DFT results

Q: What does DFT-PBEsol give for RbSrTiNbO6 in Cm?
A: The refractive index √ε∞ (PBEsol) is 2.33 and the energy Eph of the lowest phonon mode linking the valence band maximum and conduction band minimum is 11.4 meV.